Computed values

| Formula | Symmetry | System | measured | Method | Remark | Result |
|---|---|---|---|---|---|---|
| hexagonal KPbGeO3F | P-6m2 | - | - | HSE06 hybrid DFT | - | density ρ 4.628 g/cc; mean nearest-neighbour distance 2.040 Å; cell parameter a 5.853 Å; lattice constant c 4.667 Å; average K-site bond length (6 nearest neighbors) 2.885 Å |
| SnZrS2Se2 | C2/m | - | - | r2SCAN+D3(BJ) | - | density ρ 4.822 g/cc; mean nearest-neighbour distance 2.612 Å; cell parameter a 13.67 Å; b-axis length 3.728 Å; lattice constant c 6.568 Å; lattice angle β of the conventional cell 117.3 ° |
| tetragonal magnesium manganese oxide Mg7MnO8 | P4/mmm | - | - | r2SCAN meta-GGA | - | density ρ 3.864 g/cc; mean nearest-neighbour distance 2.096 Å; cell parameter a 4.233 Å; lattice constant c 8.470 Å; average Mn-site bond length (6 nearest neighbors) 2.141 Å |
| Ti3Sn | Pm-3m | - | Ti3Sn (P63/mmc): density = 6 g/cm³ | r2SCAN meta-GGA | - | density ρ 6.064 g/cc; mean nearest-neighbour distance 2.939 Å; cell parameter a 4.157 Å; average Ti-site bond length (12 nearest neighbors) 2.939 Å |
| rhombohedral scandium indium oxide Sc2InO | R-3m | - | - | r2SCAN meta-GGA | - | density ρ 5.468 g/cc; mean nearest-neighbour distance 2.442 Å; cell parameter a 3.276 Å; lattice constant c 21.64 Å; average O-site bond length (6 nearest neighbors) 2.233 Å |
| monoclinic Sc4SiS4 | Cc | - | - | r2SCAN meta-GGA | - | density ρ 3.167 g/cc; mean nearest-neighbour distance 2.494 Å; cell parameter a 12.48 Å; b-axis length 8.357 Å; lattice constant c 6.943 Å; lattice angle β of the conventional cell 103.2 ° |
| tetragonal Mg-Ta-Co compound MgTaCo6 | P4/mmm | - | - | DFT (PBEsol) | - | density ρ 9.913 g/cc; mean nearest-neighbour distance 2.532 Å; cell parameter a 3.639 Å; lattice constant c 7.069 Å; average Co-site bond length (12 nearest neighbors) 2.549 Å |
| rhombohedral zirconium selenide ZrSe2 | R3m | - | ZrSe2 (hexagonal, P-3m1): density = 5.48 g/cm³ | r2SCAN+D3(BJ) | - | density ρ 5.418 g/cc; mean nearest-neighbour distance 2.708 Å; cell parameter a 3.690 Å; lattice constant c 19.43 Å; average Zr-site bond length (6 nearest neighbors) 2.709 Å |
| tetragonal Al4PAsSb2 | I-42m | - | - | r2SCAN meta-GGA | - | density ρ 3.747 g/cc; mean nearest-neighbour distance 2.503 Å; cell parameter a 5.881 Å; lattice constant c 23.44 Å; average Al-site bond length (4 nearest neighbors) 2.547 Å |
| monoclinic RuAsTe | P21 | - | RuAsTe (arsenopyrite type, P21/c): density = 8.58 g/cm³ (298 K, X-ray density) | r2SCAN meta-GGA | - | density ρ 8.433 g/cc; mean nearest-neighbour distance 2.509 Å; cell parameter a 6.368 Å; b-axis length 6.332 Å; lattice constant c 6.457 Å; lattice angle β of the conventional cell 113.3 ° |
| LaRuOsSi2 | I-4m2 | - | - | r2SCAN meta-GGA | - | density ρ 9.009 g/cc; mean nearest-neighbour distance 2.563 Å; cell parameter a 4.233 Å; lattice constant c 10.01 Å; average Os-site bond length (4 nearest neighbors) 2.384 Å |
| rock-salt ZnS | Fm-3m | - | ZnS (phase not stated): density = 4.075 g/cm³ | r2SCAN meta-GGA | - | density ρ 4.990 g/cc; mean nearest-neighbour distance 2.531 Å; cell parameter a 5.062 Å; average Zn-site bond length (6 nearest neighbors) 2.531 Å |
| cubic CuBC4N4 | P-43m | +1% biaxial strain in the (110) plane | unstrained CuBC4N4 (P-43m): density = 1.94 g/cm³ (experimental density, not X-ray) | HSE06 hybrid DFT | - | density ρ 1.829 g/cc; mean nearest-neighbour distance 1.278 Å; min. C–1NN distance 1.152 Å; longest C–X distance (X = first-shell neighbor) 1.152 Å; strain along the (110) plane normal -1.385 % |
| cubic Sc4GeTe3 | Pm-3m | Immm order with 50% unlike pairs | - | r2SCAN meta-GGA | - | density ρ 5.403 g/cc; mean nearest-neighbour distance 2.901 Å; cell parameter a 5.801 Å |
| orthorhombic Zr-Hf-Rh compound Zr2HfRh3 | Immm | - | - | r2SCAN meta-GGA | - | density ρ 10.38 g/cc; mean nearest-neighbour distance 2.718 Å; cell parameter a 3.263 Å; b-axis length 4.363 Å; lattice constant c 15.05 Å; average Hf-site bond length (8 nearest neighbors) 2.712 Å |
| tetragonal BaYCrNiO5 | P4mm | - | - | r2SCAN meta-GGA | - | density ρ 6.090 g/cc; mean nearest-neighbour distance 2.047 Å; cell parameter a 3.823 Å; lattice constant c 7.778 Å; average Cr-site bond length (5 nearest neighbors) 1.931 Å |
| orthorhombic Cd-Ir-Sn compound CdIrSn2 | Cmcm | - | - | r2SCAN meta-GGA | - | density ρ 10.73 g/cc; mean nearest-neighbour distance 2.769 Å; cell parameter a 4.106 Å; b-axis length 9.938 Å; lattice constant c 8.221 Å; average Cd-site bond length (13 nearest neighbors) 3.231 Å |
| cubic rubidium technetium hydride Rb3TcH6 | Fm-3m | - | - | r2SCAN meta-GGA | - | density ρ 3.410 g/cc; mean nearest-neighbour distance 2.142 Å; cell parameter a 8.887 Å; average Tc-site bond length (6 nearest neighbors) 1.772 Å |
| monoclinic aluminum tantalum carbide Al2TaC2 | C2/m | Immm order | - | r2SCAN meta-GGA | - | density ρ 7.253 g/cc; mean nearest-neighbour distance 2.054 Å |
| monoclinic Mg2SiGeO6 | C2/m | - | - | HSE06 hybrid DFT | - | density ρ 4.755 g/cc; mean nearest-neighbour distance 1.866 Å; cell parameter a 9.209 Å; b-axis length 2.742 Å; lattice constant c 6.787 Å; lattice angle β of the conventional cell 91.52 ° |
| rhombohedral Ag-Cu-In compound AgCu2In4 | R-3m | - | - | r2SCAN meta-GGA | - | density ρ 7.943 g/cc; mean nearest-neighbour distance 2.674 Å; cell parameter a 4.324 Å; lattice constant c 26.90 Å; mean first-shell distance at the In site 2.773 Å |
| cubic Cr-Ga compound CrGa12 | Im-3 | - | - | DFT (PBEsol) | - | density ρ 7.054 g/cc; mean nearest-neighbour distance 2.687 Å; cell parameter a 7.479 Å; average Ga-site bond length (11 nearest neighbors) 2.792 Å |
| orthorhombic Cs4Au2SbP | Amm2 | - | - | HSE06 hybrid DFT | - | density ρ 5.655 g/cc; mean nearest-neighbour distance 3.082 Å; cell parameter a 7.100 Å; b-axis length 11.39 Å; lattice constant c 7.829 Å; average Sb-site bond length (2 nearest neighbors) 2.679 Å |
| trigonal hafnium tin platinum telluride HfSnPtTe6 | P3m1 | - | - | r2SCAN+D3(BJ) | - | density ρ 7.899 g/cc; mean nearest-neighbour distance 2.840 Å; cell parameter a 4.050 Å; lattice constant c 18.62 Å; average Te-site bond length (3 nearest neighbors) 2.842 Å |
| IrAl | P213 | - | IrAl (Pm-3m): density = 13.709 g/cm³ (X-ray) | r2SCAN meta-GGA | - | density ρ 12.98 g/cc; mean nearest-neighbour distance 2.496 Å; cell parameter a 4.822 Å; average Ir-site bond length (7 nearest neighbors) 2.585 Å |
| rhombohedral Li3VS3Te | R3m | - | - | DFT (PBEsol) | - | density ρ 2.275 g/cc; mean nearest-neighbour distance 2.285 Å; cell parameter a 8.777 Å; average Li-site bond length (6 nearest neighbors) 2.678 Å |
| rhombohedral ZnAl4Sb4Te | R3m | - | - | DFT (PBEsol) | - | density ρ 4.495 g/cc; mean nearest-neighbour distance 2.645 Å; cell parameter a 4.352 Å; lattice constant c 53.24 Å; average Zn-site bond length (4 nearest neighbors) 2.658 Å |
| Pb2SeTe | Pmn21 | - | - | r2SCAN+rVV10 | - | density ρ 8.072 g/cc; mean nearest-neighbour distance 3.069 Å; cell parameter a 4.472 Å; b-axis length 12.66 Å; lattice constant c 4.514 Å; average Pb-site bond length (3 nearest neighbors) 3.082 Å |
| tetragonal Mn-Co-Ga compound MnCo2Ga3 | P4/mmm | - | - | DFT (PBEsol) | - | density ρ 8.905 g/cc; mean nearest-neighbour distance 2.477 Å; cell parameter a 2.773 Å; lattice constant c 9.259 Å; mean first-shell distance at the Ga site 2.630 Å |
| tetragonal Hf-Cr-Zn compound HfCr4Zn3 | P4/mmm | - | - | DFT (PBEsol) | not the ground state | density ρ 8.367 g/cc; mean nearest-neighbour distance 2.638 Å; cell parameter a 3.077 Å; lattice constant c 12.21 Å; mean first-shell distance at the Zn site 2.776 Å |
| monoclinic Sr2MgO2I2 | C2/m | - | - | DFT (PBEsol) | - | density ρ 4.764 g/cc; mean nearest-neighbour distance 2.409 Å; cell parameter a 12.11 Å; b-axis length 4.087 Å; lattice constant c 8.114 Å; lattice angle β of the conventional cell 122.6 ° |
| monoclinic AlTeS | P21/c | - | - | r2SCAN meta-GGA | - | density ρ 4.427 g/cc; mean nearest-neighbour distance 2.474 Å; cell parameter a 6.709 Å; b-axis length 4.501 Å; lattice constant c 9.273 Å; lattice angle β of the conventional cell 90.10 ° |